First-principles data

| Compound | Symmetry | Case | Method | Remark | Result |
|---|---|---|---|---|---|
| Hg$_6$ZnCdTe$_8$ | P1 | - | DFT (LDA) | - | E$_{form}$ -0.1 eV/atom |
| PtSi | I4/mcm | (100) surface, 8.2 Å film | r2SCAN+SOC | - | electronic DOS in a window of about ±0.2 eV centered on the Fermi energy 0.371 states/eV per atom |
| Nb2Mo2S3Se5 | P3m1 | Ta substituting for Nb (site 2 of 2), 1 in 6 | TM | doubtful: it includes the strain energy of another functional's geometry | substitution energy E$_{sub}$ 0.1 eV |
| BaNiSi | P4/nmm | (100) surface, film 6.0 angstroms in thickness | PBEsol+DMFT | - | maximum long-time d-shell magnetic moment in the paramagnetic phase 0.028 Bohr magnetons; max. instantaneous d moment 0.970 Bohr magnetons; quasiparticle mass enhancement 1/Z 1.057 |
| L12 VCo$_3$ | - | point defect $\mathrm{Bi_{V}}$, 1 of 8 replaced | DFT (r2SCAN) | - | substitution energy E$_{sub}$ 3.2 eV |
| Ti$_2$MoAu | Fm$\bar{3}$m | (110) surface, film 11.1 angstroms in thickness | DFT (PBEsol) | - | surface energy 2.2 J/m^2 |
| CoMoP$_2$ | P6$_3$/mmc | - | WC | doubtful: it includes the strain energy of another functional's geometry | E$_{form}$ -0.7 eV/atom |
| Ta$_2$VO$_6$ | C2/m | (010) surface, film 3.7 angstroms in thickness | hybrid DFT (HSE06) | - | magnetic moment per atom 0.3 μB/atom |
| Hf2Mn3Ga | P63/mmc | (10-10) surface, 8.5 Å film | DFT (PBEsol) | - | E$_{vac}$ − E$_F$ 4.1 eV |
| BaSbAsO$_6$ | P312 | - | DFT (PBEsol) | - | Hill-averaged shear modulus G$_H$ 46.60 GPa; modulus of elasticity (Hill average) 121.5 GPa; stiffness matrix element C11 222.0 GPa; stiffness matrix element C12 100.2 GPa; stiffness matrix element C13 52.92 GPa |
| Al$_4$BN$_4$P | Cm | - | TM | doubtful: it includes the strain energy of another functional's geometry | E$_{form}$ -0.9 eV/atom |
| SrRh$_2$SiGe | I4mm | neutral point defect $\mathrm{V_{Ge}}$, 25-atom host supercell, chemical potentials taken from the elemental phases | DFT (PBEsol) | - | ΔE$_f$ 3.0 eV |
| MgZn$_2$O$_3$ | Amm2 | point defect $\mathrm{Mn_{Zn}}$ (site 3 of 4), 1 of 8 replaced | r2SCAN+rVV10 | - | net spin magnetic moment per cell 5 Bohr magnetons; largest local magnetic moment (spin contribution) 4.207 Bohr magnetons |
| Y$_2$ScGe$_2$ | P4/mbm | - | DFT (r2SCAN) | - | cell volume per atom 23 Å³ per atom |
| HfSnPtS$_6$ | - | point defect $\mathrm{Sb_{Pt}}$ in a sheet, 1 of 4 replaced | HSE12 | - | computed widest gap in the density of states around E$_F$ 1.031 eV; largest local magnetic moment (spin contribution) 0.146 Bohr magnetons |
| Ti$_5$Co$_4$Al | P4/mmm | - | DFT (PBEsol) | - | stiffness matrix element C13 135.6 GPa; stiffness matrix element C33 197.0 GPa; stiffness matrix element C44 61.69 GPa; largest local magnetic moment (spin contribution) 0.604 Bohr magnetons; Poisson's ratio ν$_H$ in the Hill approximation 0.347; aggregate compressional wave velocity V$_P$ 6.066 km s⁻¹ |
| TiCrCl$_6$ | - | ultrathin sheet | hybrid DFT (HSE06) | - | computed bandgap 2.5 eV |
| NbCo$_4$Ni | F$\bar{4}$3m | - | AM05 | - | electronic DOS in a window of about ±0.4 eV centered on the Fermi energy 1.482 states/eV per atom; degree of spin polarisation around E$_F$ -56.98 %; largest local magnetic moment (spin contribution) 1.134 Bohr magnetons |
| FePt$_2$ | P6$_3$/mmc | (10$\bar{1}$0) surface, film 14.9 angstroms in thickness | HSEsol | - | magnetic moment per atom 1.4 μB/atom |
| Mg2LaAg | F-43m | neutral Mg-on-La antisite, 64-atom cell | hybrid DFT (HSE06) | - | electronic DOS in a window of about ±0.4 eV centered on the Fermi energy 0.568 states/eV per atom |
| HfCuSn | P31m | point defect $\mathrm{Li_{Cu}}$, 1 of 9 replaced | hybrid DFT (HSE06) | - | substitution energy E$_{sub}$ -0.4 eV |
| Y$_6$SiS$_5$ | C2/m | point defect $\mathrm{In_{Y}}$ (site 1 of 2), 1 of 18 replaced | DFT (PBEsol) | - | electronic DOS in a window of about ±0.4 eV centered on the Fermi energy 0.341 states/eV per atom |
| Mg4Pt5Sn6 | Cm | neutral Mg-on-Pt antisite (site 4 of 5), 45-atom cell, from the pure elements | r2SCAN+D3(BJ) | - | ΔE$_f$ 2.6 eV |
| PtNiF$_2$ | R$\bar{3}$m | (11$\bar{2}$0) surface, film 8.4 angstroms in thickness | optB86b-vdW | - | E$_{vac}$ − E$_F$ 5.2 eV |
| LiSr$_4$Ta$_3$O$_{12}$ | Im$\bar{3}$m | - | DFT (r2SCAN) | - | computed bandgap 3.3 eV |
| Hf$_3$ZrTiSe$_{10}$ | - | point defect $\mathrm{Cl_{Se}}$ (site 2 of 10) in a sheet, 1 of 20 replaced | hybrid DFT (HSE06) | doubtful: a missing or small moment may come from starting with too little spin, or none | E$_{vac}$ − E$_F$ 4.9 eV |
| Sr$_6$Sb$_3$O$_2$ | - | film, in (101) orientation,, ca. 15 Å thick, in the ordered crystal's own setting | DFT (r2SCAN) | - | electronic DOS in a window of about ±0.2 eV centered on the Fermi energy 0.613 states/eV per atom |
| Hf2ZrS4Se2 | C2 | - | PET-MAD-S 1.6+D3(BJ) (machine-learned potential) | - | cell volume per atom 24 Å³ per atom |
| AgZnTe$_2$ | I$\bar{4}$2d | - | PET-OMat-S (machine-learned potential) | - | stiffness matrix element C44 3.47 GPa; Poisson's ratio ν$_H$ in the Hill approximation 0.455 |
| Y$_2$ScCu$_3$ | P4/mmm | (101) surface, film 6.4 angstroms in thickness | DFT (PBEsol) | - | electronic DOS in a window of about ±0.2 eV centered on the Fermi energy 1.132 states/eV per atom |
| Ni2ZnAl2 | P-3m1 | neutral Ni vacancy, 30-atom cell, from the pure elements | SCAN+rVV10 | doubtful: it includes the strain energy of another functional's geometry | ΔE$_f$ 1.7 eV |
| BaCa$_3$Ag$_4$Se$_2$Te$_2$F$_4$ | I4mm | - | HSE12 | doubtful: it includes the strain energy of another functional's geometry | Ba$_2$Ag$_2$SeTeF$_2$–Ca$_2$Ag$_2$SeTeF$_2$ mixing energy (P4mm endmembers as reference) 8.466 meV atom⁻¹ |